Simulation summary

We ran rev-vdW-DF2 on a neutral Rb-on-K antisite in RbK2IrH6 (Fm-3m) (30-atom cell, from the pure elements) (remark: doubtful: it includes the strain energy of another functional's geometry) and found that its ΔEf is 0.01 eV. When the (100) surface of Nb2PdSi2 (P4/mbm) (9.6 Å film) is calculated with SevenNet-l3i5 (machine-learned potential), the surface energy per unit area is 1.82 J/m^2. When Ti3TaAl2C2 (P3m1, trigonal) is calculated with r²SCAN+SOC, the mean density of states in a window of roughly ±0.4 eV centred on EF is 0.348 states/eV per atom. We ran PBEsol on the (010) surface of Sr2Ga2Ge (C2/m) (4.2 Å film) and found that its WF is 2.88 eV. We ran SevenNet-l3i5 (machine-learned potential) on the (010) surface of KAuSe (Cmcm) (4.1 Å film) and found that its surface energy per unit area is 0.17 J/m^2. We ran r2SCAN on the Sr2AgGa (010) surface (Amm2, orthorhombic) (9.1 Å thick film) and found that its surface energy per unit area is 0.63 J/m^2. When the (100) surface of Sc6BiSe3 (P21/m) (10.0 Å film) is calculated with PBEsol, the surface energy per unit area is 0.99 J/m^2. When a neutral O vacancy (VO) (2-fold site) in BaTl2Cr2O8 (R-3m, rhombohedral) (pure-element reservoirs, 26-atom supercell) is calculated with HSE06 (remark: doubtful: it includes the strain energy of another functional's geometry), the ΔEf is 2.87 eV. When a neutral Sn vacancy (VSn) (site 5 of 5) in Sn5Ge4Si (Cm, monoclinic) (pure-element reservoirs, 30-atom supercell) is calculated with LDA (remark: doubtful: it includes the strain energy of another functional's geometry), the ΔEf is 2.57 eV. When Ge at the Se position (GeSe) in zinc-blende beryllium selenide (on 1 of 27 sublattice sites) is calculated with PBEsol+SOC, the total spin magnetic moment of the cell is 1.982 Bohr magnetons, the maximum site-projected spin moment is 0.507 Bohr magnetons and the largest orbital moment magnitude on any atom is 0.035 Bohr magnetons. When the Cs2SrSn2Se4 (010) surface (C2/m, monoclinic) (4.2 Å thick film) is calculated with PBEsol+D3 (remark: doubtful: the cells may differ in a second way, such as a distortion that only some of them made, so their differences needn't come from the stated change), the computed minimum vertical band gap is 1.301 eV. We ran PET-OMAD-S (machine-learned potential) on a neutral Ca-on-Ir antisite defect (CaIr) in Ca3Ir2B (C2/c, monoclinic) (pure-element reservoirs, 24-atom supercell) and found that its ΔEf is 2.69 eV.